HfO2 (polar orthorhombic, No. 29) doped with La and Ta on 6.25% and 6.25% of the cation sites respectively, clamped to the polar phase's (001) plane at 0% biaxial strain, in its own lowest orientation, one quasi-random Hf28La2Ta2O64 cell by LDA (remark: not checked against measurements) => minimum pseudocubic lattice parameter 5.017 Å, b_pc (a_pc ≤ b_pc ≤ c_pc) 5.034 Å, longest pseudocubic lattice constant 5.203 Å
P21/c Hf0.5Zr0.5O2 co-doped with 6.25% La on the cation sublattice and 3.12% Cl on the anion sublattice, stress-free, one quasi-random Hf15Zr15La2O62Cl2 cell by HSE06 (remark: not checked against measurements) => minimum pseudocubic lattice parameter 5.184 Å, b_pc (a_pc ≤ b_pc ≤ c_pc) 5.284 Å, longest pseudocubic lattice constant 5.317 Å
antipolar orthorhombic (Pbca) ZrO2 with Mg on 6.25% of the cation sites and Mo on 6.25% of the cation sites, stress-free, one quasi-random Zr28Mg2Mo2O64 cell by r2SCAN (remark: not checked against measurements) => minimum pseudocubic lattice parameter 5.022 Å, b_pc (a_pc ≤ b_pc ≤ c_pc) 5.085 Å, longest pseudocubic lattice constant 5.246 Å
monoclinic Hf0.5Zr0.5O2, space group P21/c, with Al on 9.38% and V on 9.38% of cation sites, stress-free, one quasi-random Hf13Zr13Al3V3O64 cell by HSE06 (remark: not checked against measurements) => minimum pseudocubic lattice parameter 5.067 Å, b_pc (a_pc ≤ b_pc ≤ c_pc) 5.087 Å, longest pseudocubic lattice constant 5.352 Å
Hf0.5Zr0.5O2:Sc (Pca2₁, 12.5% cation-site substitution, 3.12% of O sites vacant for charge balance), clamped to the polar phase's (111) plane at -2% biaxial strain, in its own lowest orientation, one quasi-random Hf14Zr14Sc4O62 cell by LDA (remark: not checked against measurements; the best-oriented polar phase is strongly distorted) => minimum pseudocubic lattice parameter 4.994 Å, b_pc (a_pc ≤ b_pc ≤ c_pc) 5.017 Å, longest pseudocubic lattice constant 5.093 Å
(Y, H)-codoped Pbcn HfO2 with 3.12% of the cations replaced by Y and 1.56% of the anions by H, stress-free, one quasi-random Hf31YO63H cell by LDA (remark: not checked against measurements) => minimum pseudocubic lattice parameter 4.906 Å, b_pc (a_pc ≤ b_pc ≤ c_pc) 5.143 Å, longest pseudocubic lattice constant 5.620 Å
monoclinic HfO2, space group P21/c, with Sc on 6.25% and Mo on 3.12% of cation sites, stress-free, one quasi-random Hf29Sc2MoO64 cell by HSE06 (remark: not checked against measurements) => minimum pseudocubic lattice parameter 5.118 Å, b_pc (a_pc ≤ b_pc ≤ c_pc) 5.164 Å, longest pseudocubic lattice constant 5.301 Å
o-Hf0.5Zr0.5O2 (Pca2₁, polar), clamped to the polar phase's (101) plane at +2% biaxial strain, in its own lowest orientation, one quasi-random Hf16Zr16O64 cell by PBEsol (remark: not checked against measurements) => minimum pseudocubic lattice parameter 5.064 Å, b_pc (a_pc ≤ b_pc ≤ c_pc) 5.135 Å, longest pseudocubic lattice constant 5.250 Å
polar orthorhombic (Pca21) Hf0.5Zr0.5O2 with Sr on 3.12% of the cation sites and compensating vacancies on 1.56% of the O sites, clamped to the polar phase's (111) plane at +1% biaxial strain, in its own lowest orientation, one quasi-random Zr16Hf15SrO63 cell by LDA (remark: not checked against measurements) => minimum pseudocubic lattice parameter 5.025 Å, b_pc (a_pc ≤ b_pc ≤ c_pc) 5.053 Å, longest pseudocubic lattice constant 5.226 Å
polar orthorhombic (Pca21) HfO2 with Sc on 6.25% of the cation sites and compensating vacancies on 1.56% of the O sites, clamped to the polar phase's (001) plane at +1% biaxial strain, in its own lowest orientation, one quasi-random Hf30Sc2O63 cell by r2SCAN (remark: not checked against measurements) => minimum pseudocubic lattice parameter 5.009 Å, b_pc (a_pc ≤ b_pc ≤ c_pc) 5.080 Å, longest pseudocubic lattice constant 5.292 Å
Gd:Hf0.25Zr0.75O2 in the antipolar Pbca phase, 12.5 cation% Gd, with compensating V_O on 3.12% of O sites, stress-free, one quasi-random Zr21Hf7Gd4O62 cell by PBEsol (remark: not checked against measurements) => minimum pseudocubic lattice parameter 5.072 Å, b_pc (a_pc ≤ b_pc ≤ c_pc) 5.134 Å, longest pseudocubic lattice constant 5.264 Å
antipolar o-ZrO2 (Pbca), clamped to the polar phase's (101) plane at +2% biaxial strain, in its own lowest orientation by LDA (remark: not checked against measurements) => minimum pseudocubic lattice parameter 5.014 Å, b_pc (a_pc ≤ b_pc ≤ c_pc) 5.117 Å, longest pseudocubic lattice constant 5.237 Å
HfO2:Lu (Pca2₁, 6.25% cation-site substitution, 1.56% of O sites vacant for charge balance), clamped to the polar phase's (111) plane at -2% biaxial strain, in its own lowest orientation, one quasi-random Hf30Lu2O63 cell by r2SCAN (remark: not checked against measurements) => minimum pseudocubic lattice parameter 5.017 Å, b_pc (a_pc ≤ b_pc ≤ c_pc) 5.050 Å, longest pseudocubic lattice constant 5.205 Å
non-polar orthorhombic (Pbcn) HfO2 with Al on 6.25% of the cation sites and H on 3.12% of the anion sites, stress-free, one quasi-random Hf30Al2O62H2 cell by r2SCAN (remark: not checked against measurements) => minimum pseudocubic lattice parameter 4.895 Å, b_pc (a_pc ≤ b_pc ≤ c_pc) 5.187 Å, longest pseudocubic lattice constant 5.709 Å
tetragonal (P42/nmc) ZrO2 with Ca on 6.25% of the cation sites and Nb on 12.5% of the cation sites, stress-free, one quasi-random Zr26Nb4Ca2O64 cell by r2SCAN (remark: not checked against measurements; the tetragonal cell has distorted in this method) => minimum pseudocubic lattice parameter 5.094 Å, b_pc (a_pc ≤ b_pc ≤ c_pc) 5.111 Å, longest pseudocubic lattice constant 5.308 Å
Ti-doped polar orthorhombic HfO2 (Pca2₁) with Ti on 12.5% of cation sites, clamped to the polar phase's (001) plane at +2% biaxial strain, in its own lowest orientation, one quasi-random Hf28Ti4O64 cell by PBEsol (remark: not checked against measurements) => minimum pseudocubic lattice parameter 4.937 Å, b_pc (a_pc ≤ b_pc ≤ c_pc) 5.077 Å, longest pseudocubic lattice constant 5.312 Å
Ca-Mo co-doped Pbcn HfO2 (3.12 cat.% Ca, 3.12 cat.% Mo), stress-free, one quasi-random Hf30CaMoO64 cell by PBEsol (remark: not checked against measurements) => minimum pseudocubic lattice parameter 4.908 Å, b_pc (a_pc ≤ b_pc ≤ c_pc) 5.204 Å, longest pseudocubic lattice constant 5.722 Å
Mg-doped monoclinic ZrO2 (P21/c) with 3.12% of cation sites doped, charge-compensating O vacancies on 1.56% of O sites and uncompensated O vacancies on a further 1.56%, stress-free, one quasi-random Zr31MgO62 cell by LDA (remark: not checked against measurements) => minimum pseudocubic lattice parameter 5.089 Å, b_pc (a_pc ≤ b_pc ≤ c_pc) 5.168 Å, longest pseudocubic lattice constant 5.238 Å
Hf0.5Zr0.5O2:Sr (Pca2₁, 6.25% cation-site substitution, 3.12% of O sites vacant for charge balance), clamped to the polar phase's (001) plane at -2% biaxial strain, in its own lowest orientation, one quasi-random Hf15Zr15Sr2O62 cell by PBEsol (remark: not checked against measurements) => minimum pseudocubic lattice parameter 4.939 Å, b_pc (a_pc ≤ b_pc ≤ c_pc) 5.160 Å, longest pseudocubic lattice constant 5.291 Å
La:HfO2 in the antipolar Pbca phase, 6.25 cation% La, with compensating V_O on 1.56% of O sites, clamped to the polar phase's (111) plane at 0% biaxial strain, in its own lowest orientation, one quasi-random Hf30La2O63 cell by r2SCAN+rVV10 (remark: not checked against measurements) => minimum pseudocubic lattice parameter 5.022 Å, b_pc (a_pc ≤ b_pc ≤ c_pc) 5.087 Å, longest pseudocubic lattice constant 5.253 Å
ZrO2 in the antipolar orthorhombic Pbca structure with a non-compensated O vacancy content of 1.56% (per O site), clamped to the polar phase's (001) plane at +2% biaxial strain, in its own lowest orientation, Zr32O63 cell by LDA (remark: not checked against measurements) => minimum pseudocubic lattice parameter 4.898 Å, b_pc (a_pc ≤ b_pc ≤ c_pc) 5.117 Å, longest pseudocubic lattice constant 5.317 Å
Y:Hf0.25Zr0.75O2 in the antipolar Pbca phase, 6.25 cation% Y, with compensating V_O on 1.56% of O sites, stress-free, one quasi-random Zr23Hf7Y2O63 cell by r2SCAN+rVV10 => minimum pseudocubic lattice parameter 5.039 Å, b_pc (a_pc ≤ b_pc ≤ c_pc) 5.103 Å, longest pseudocubic lattice constant 5.263 Å
t-Hf0.5Zr0.5O2:Ho (P42/nmc) with 12.5% Ho on the cation sublattice and 3.12% charge-compensating V_O on the O sublattice, stress-free, one quasi-random Hf14Zr14Ho4O62 cell by PBEsol (remark: not checked against measurements) => minimum pseudocubic lattice parameter 5.100 Å, b_pc (a_pc ≤ b_pc ≤ c_pc) 5.102 Å, longest pseudocubic lattice constant 5.138 Å
tetragonal (P42/nmc) Hf0.5Zr0.5O2 with Ca on 3.12% of the cation sites and Ta on 6.25% of the cation sites, stress-free, one quasi-random Zr15Hf14Ta2CaO64 cell by r2SCAN (remark: not checked against measurements; the tetragonal cell is distorted, and is tetragonal only on average) => minimum pseudocubic lattice parameter 5.098 Å, b_pc (a_pc ≤ b_pc ≤ c_pc) 5.101 Å, longest pseudocubic lattice constant 5.185 Å